Computed values

Task: estimate the MACE-MPA-0 (machine-learned potential) result for TiNiTaCo6Al3 [Pmm2, No. 25] (remark: doubtful: the cell and its end members may not have kept one structure).
Answer: Ti2TaCo6Al3–Ni2TaCo6Al3 mixing energy (Pmm2 endmembers as reference) -34.19 meV atom⁻¹